Formula & System & Functional & Remark & Result \\
\hline
amorphous InGaZnO$_{4}$ with a low mass density of 4.75 g cm⁻³ & Zn atom (bonded to 4 O; 2.26 Å from the defect) at an O vacancy (charge +2; the missing O was bonded to 2 In and 2 Zn; nearest metals Zn at 1.9 Å, Zn at 2.3 Å, In at 2.3 Å, In at 3.0 Å and Zn at 3.3 Å) & LAK on r2SCAN geometries & such values missed their lab check; a learned potential made the glass; the structure isn't a minimum in HSE06; includes a lasting rearrangement of the glass & ⁶⁷Zn C_Q 38.2 MHz \\
amorphous mixed oxide of indium, gallium and zinc in the atomic proportions 5:1:3 & Zn atom (bonded to 5 O; 2.30 Å from the defect) at interstitial H (charge +1; as a hydroxyl; nearest metals Zn at 2.3 Å, In at 2.6 Å, In at 2.7 Å, In at 2.8 Å and In at 2.9 Å) & HSE06 on r2SCAN geometries & such values missed their lab check; a learned potential made the glass & ⁶⁷Zn C_Q 17.7 MHz \\
amorphous mixed oxide of indium, gallium and zinc in the atomic proportions 1:3:6 & Zn atom (bonded to 3 O and 1 H; to 4 O without the defect; 1.88 Å from the defect) at an O vacancy holding one H (charge -1; as H on metal; the missing O was bonded to 1 Ga and 3 Zn; nearest metals Ga at 1.8 Å, Zn at 1.9 Å, Zn at 2.2 Å, Zn at 2.6 Å and Zn at 3.3 Å) & LAK on r2SCAN geometries & such values missed their lab check; a learned potential made the glass; metals trap two of the electrons, and in HSE06 such forms are almost never as stable as charge +1; the sign means little, as η is near 1 & ⁶⁷Zn C_Q -22.7 MHz \\
amorphous mixed oxide of indium, gallium and zinc in the atomic proportions 1:1:4 & Zn atom (bonded to 5 O; 3.72 Å from the defect) at an O vacancy holding two H (charge 0; as two H on metals; the missing O was bonded to 2 Ga and 1 Zn; nearest metals Zn at 1.9 Å, Ga at 1.9 Å, Ga at 2.1 Å, Ga at 3.0 Å and Ga at 3.1 Å) & r2SCAN & such values missed their lab check; a learned potential made the glass; includes a lasting rearrangement of the glass & ⁶⁷Zn C_Q -26.4 MHz; quadrupolar asymmetry 0.83 \\
amorphous mixed oxide of indium, gallium and zinc in the atomic proportions 1:2:1 & Zn atom (bonded to 4 O; 2.35 Å from the defect) at interstitial H (charge -1; as a hydroxyl; nearest metals Ga at 2.3 Å, Zn at 2.3 Å, In at 2.6 Å, Ga at 2.8 Å and Ga at 3.0 Å) & HSE06 on r2SCAN geometries & such values missed their lab check; a learned potential made the glass; it may ionize in a larger cell; metals trap two of the electrons, and in HSE06 such forms are almost never as stable as charge +1 & ⁶⁷Zn C_Q -19.2 MHz \\
amorphous In-Zn-O with In:Zn = 1:5 & Zn atom (neighbours O at 1.89, 1.98 and 2.20 Å; H at 1.58 Å; nearest metal Zn at 2.56 Å; 1.58 Å from the defect) at an O vacancy holding two H (charge 0; as two H on metals; the missing O was bonded to 1 In and 3 Zn; nearest metals Zn at 2.0 Å, Zn at 2.1 Å, In at 2.4 Å, Zn at 2.6 Å and Zn at 2.6 Å) & r2SCAN & such values missed their lab check; a learned potential made the glass & ⁶⁷Zn C_Q 34.6 MHz; quadrupolar asymmetry 0.63 \\
amorphous mixed oxide of indium, gallium and zinc in the atomic proportions 5:1:6 & Zn atom (bonded to 4 O; 2.54 Å from the defect) at an O vacancy (charge +2; the missing O was bonded to 1 In and 3 Zn; nearest metals Zn at 2.0 Å, In at 2.3 Å, Zn at 2.4 Å, Zn at 2.5 Å and In at 3.6 Å) & r2SCAN & such values missed their lab check; a learned potential made the glass & ⁶⁷Zn C_Q 27.6 MHz; quadrupolar asymmetry 0.22 \\
amorphous In-Zn-O with In:Zn = 1:3 & Zn atom (neighbours O at 1.86, 1.92 and 2.01 Å; nearest metal Zn at 2.91 Å; 2.82 Å from the defect) at interstitial H (charge +1; as a hydroxyl; nearest metals Zn at 2.3 Å, In at 2.7 Å, Zn at 2.7 Å, Zn at 2.8 Å and In at 2.8 Å) & r2SCAN & such values missed their lab check; a learned potential made the glass & ⁶⁷Zn C_Q 41.9 MHz; quadrupolar asymmetry 0.46 \\
amorphous In-Ga-Zn oxide (In:Ga:Zn = 4:2:3) & Zn atom (bonded to 4 O; to 5 O without the defect; 2.22 Å from the defect) at an O vacancy (charge 0; the missing O was bonded to 2 In and 2 Zn; nearest metals In at 1.7 Å, In at 2.2 Å, Zn at 2.2 Å, Zn at 2.6 Å and In at 3.4 Å) & r2SCAN & such values missed their lab check; a learned potential made the glass; the sign means little, as η is near 1 & ⁶⁷Zn C_Q -11.1 MHz; quadrupolar asymmetry 0.96 \\
amorphous In-Zn-O with In:Zn = 1:2 & Zn atom (bonded to 5 O; 3.86 Å from the defect) at an O vacancy holding one H (charge -1; as H on metal; the missing O was bonded to 1 In and 3 Zn; nearest metals In at 1.9 Å, Zn at 1.9 Å, Zn at 2.3 Å, Zn at 2.4 Å and Zn at 3.6 Å) & HSE06 on r2SCAN geometries & such values missed their lab check; a learned potential made the glass; it may ionize in a larger cell; metals trap two of the electrons, and in HSE06 such forms are almost never as stable as charge +1; the sign means little, as η is near 1 & ⁶⁷Zn C_Q -14.6 MHz \\
amorphous In-Ga-Zn oxide (In:Ga:Zn = 1:1:2) & Zn atom (bonded to 4 O; 3.71 Å from the defect) at an O vacancy holding one H (charge +1; as H on metal; the missing O was bonded to 1 Ga and 2 Zn; nearest metals Zn at 1.7 Å, Zn at 1.8 Å, Ga at 2.6 Å, Zn at 3.1 Å and Ga at 3.2 Å) & LAK on r2SCAN geometries & such values missed their lab check; a learned potential made the glass & ⁶⁷Zn C_Q 29.1 MHz \\
amorphous In-Zn-O with In:Zn = 1:1 & Zn atom (bonded to 4 O; 3.93 Å from the defect) at an O vacancy (charge 0; the missing O was bonded to 3 In; nearest metals In at 1.8 Å, In at 1.9 Å, In at 2.7 Å, Zn at 3.0 Å and Zn at 3.3 Å) & LAK on r2SCAN geometries & such values missed their lab check; a learned potential made the glass & ⁶⁷Zn C_Q -9.6 MHz \\
amorphous Ga-Zn-O with Ga:Zn = 1:5 & Zn atom (neighbours O at 1.92, 1.95, 1.95 and 2.18 Å; nearest metal Zn at 2.84 Å; 3.42 Å from the defect) at an O vacancy (charge +2; the missing O was bonded to 4 Zn; nearest metals Zn at 2.3 Å, Zn at 2.7 Å, Zn at 2.8 Å, Zn at 3.4 Å and Zn at 3.7 Å) & LAK on r2SCAN geometries & such values missed their lab check; a learned potential made the glass & ⁶⁷Zn C_Q 29.2 MHz; quadrupolar asymmetry 0.08 \\
amorphous In-Ga-Zn oxide (In:Ga:Zn = 2:1:2) & Zn atom (bonded to 4 O; 3.78 Å from the defect) at an O vacancy holding two H (charge +2; as one H on metal and a hydroxyl; the missing O was bonded to 1 In, 1 Ga and 2 Zn; nearest metals Zn at 1.8 Å, Zn at 2.0 Å, Ga at 2.2 Å, In at 2.9 Å and Zn at 3.3 Å) & LAK on r2SCAN geometries & such values missed their lab check; a learned potential made the glass & ⁶⁷Zn C_Q 16.9 MHz \\
amorphous Ga-Zn-O with Ga:Zn = 1:2 & Zn atom (bonded to 4 O; 3.15 Å from the defect) at interstitial H (charge +1; as a hydroxyl; nearest metals Zn at 2.5 Å, Zn at 2.5 Å, Zn at 2.7 Å, Zn at 2.9 Å and Zn at 3.2 Å) & r2SCAN & such values missed their lab check; a learned potential made the glass; includes a lasting rearrangement of the glass & ⁶⁷Zn C_Q -12.9 MHz; quadrupolar asymmetry 0.51 \\
amorphous mixed oxide of indium, gallium and zinc in the atomic proportions 2:1:1 & Zn atom (bonded to 4 O at 1.95 to 2.03 Å), non-defective cell, melt-quench realization 4 & r2SCAN & such values missed their lab check; a learned potential made the glass & ⁶⁷Zn C_Q -19.2 MHz; quadrupolar asymmetry 0.71 \\
amorphous In-Ga-Zn oxide (In:Ga:Zn = 3:1:2) & Zn atom (bonded to 4 O; 3.42 Å from the defect) at an O vacancy (charge +2; the missing O was bonded to 3 In and 1 Zn; nearest metals In at 2.4 Å, In at 2.4 Å, In at 2.4 Å, Zn at 2.9 Å and In at 3.2 Å) & HSE06 on r2SCAN geometries & such values missed their lab check; a learned potential made the glass & ⁶⁷Zn C_Q 34.3 MHz \\